crystal  space group  case  method  remark  result  measured
TiZrWN3  P-6, hexagonal  -  r²SCAN+SOC  -  ρλ figure of merit for c-axis transport 18.50 10⁻¹⁶ Ω m²  -
Cd2As3P  C2  -  DFT-r2SCAN  -  κl,avg (300 K) 3.688 W/(m K); isotopically pure lattice thermal conductivity κ_pure at 300 K, averaged over x, y and z 3.719 W/(m K)  -
HfTiGe2  R-3m, rhombohedral  -  PET-MAD-S 1.6 (machine-learned potential)  -  E_form -0.59 eV/atom  -
Ga3AlSbAs3  Amm2  -  DFT-PBEsol  -  G_Hill 38.41 GPa; modulus of elasticity (Hill average) 96.15 GPa; Voigt-Reuss-Hill Poisson ratio ν_VRH 0.252; Vickers hardness predicted by an empirical model 5.800 GPa; longitudinal sound speed in the polycrystalline material 4.805 km/s  -
Sr2PdAl2Ga  P-6m2, hexagonal  -  DFT-PBEsol  -  minimum optical phonon frequency ω_min at the Γ point (imaginary modes negative) 71.86 1/cm  -
thortveitite-type yttrium disilicate  -  -  DFT-r2SCAN  -  average distance d_avg from Y to the 6 nearest atoms 2.272 Å  -
PbGe6Si  P3m1, trigonal  -  DFT (LDA)  -  computed energy band gap 0.00 eV  -
Ca3IrC4  C2/m  -  DFT-HSE06  -  E_form -0.20 eV/atom  -
Ca4SeS5  Cm, monoclinic  -  DFT-PBEsol  -  εs 28.1  -
Ba2HfZrO6  Fm-3m, cubic  -  DFT-HSE06  -  atomic volume 14.6 Å3/atom  -
ScAg2In4  P4/mmm, tetragonal  -  OFR2  -  DOS near EF (about ±0.2 eV) 0.385 states/eV per atom  -
PbZnO2  Pnma  at 8 GPa  DFT-HSE06  -  minimum optical phonon frequency ω_min at the Γ point (imaginary modes negative) 32.98 1/cm  -
GeSi5  Imm2, orthorhombic  at 2 GPa  DFT-PBEsol  without LO-TO splitting  ω_max(Γ) 511 1/cm  -
YGa6AlN8  P-42m, tetragonal  -  DFT-PBEsol  -  E_form -0.74 eV/atom  -
Fe2Cu3  I4/mmm, tetragonal  -  EAM (force field)  -  C44 69.02 GPa; Voigt-Reuss-Hill Poisson ratio ν_VRH 0.366; longitudinal sound speed in the polycrystalline material 4.615 km/s; transverse elastic wave velocity in the polycrystal 2.124 km/s; Debye temperature derived from elastic moduli 311.7 K  -
Mo2WB6  R-3m  -  DFT-PBEsol  -  DOS near EF (about ±0.4 eV) 0.399 states/eV per atom; G_Hill 148.1 GPa; modulus of elasticity (Hill average) 384.0 GPa; Voigt-Reuss-Hill Poisson ratio ν_VRH 0.296; longitudinal sound speed in the polycrystalline material 7.389 km/s; transverse elastic wave velocity in the polycrystal 3.974 km/s  -
ScGa2N3  Immm  -  DFT-HSE06  -  computed min. direct gap 2.960 eV  -
Sn4SeTe3  R-3m  -  TASK  -  computed min. direct gap 0.411 eV  -
Cd3Zn2S5  R3m, rhombohedral  -  DSH  -  computed energy band gap 2.79 eV  -
Ga2S2Te  I4_1md, tetragonal  +1.5% biaxial strain in the (110) plane, other dimensions held  MS0  -  computed energy band gap 2.52 eV  -
ZrPdGe2  P4/nmm  -  DFT-HSE06  without LO-TO splitting  ω_max(Γ) 235 1/cm  -
Ga2H2IBr3  P3m1, trigonal  -  SG4  -  DOS near EF (about ±0.2 eV) 0.395 states/eV per atom  -
Pb2TiNbO6  P4/mmm  -  r²SCAN+rVV10+SOC  -  atomic volume 12.7 Å3/atom  -
wurtzite beryllium oxide  -  +6.75% shear strain between [1-100] and [11-20]  DFT-PBEsol  -  minimum optical phonon frequency ω_min at the Γ point (imaginary modes negative) 314.3 1/cm; average ε∞ 3.133; directionally averaged long-wavelength refractive index 1.770  unstrained BeO (hexagonal, P63mc): refractive index = 1.719 (293 K); unstrained BeO (wurtzite, P63mc): electronic permittivity = 3